Simulation summary

At the MACE-MPA-0 (machine-learned potential) level, monoclinic HfTi2TaO8 (Pm) shows a G_VRH of 79.05 GPa, a Young's modulus E in the Hill approximation of 205.9 GPa, a Voigt-Reuss-Hill Poisson ratio ν_VRH of 0.302, a polycrystalline longitudinal sound velocity of 6.343 km/s, a vt (polycrystal) of 3.379 km/s and a Debye temperature ΘD from the average sound velocity of 495.7 K.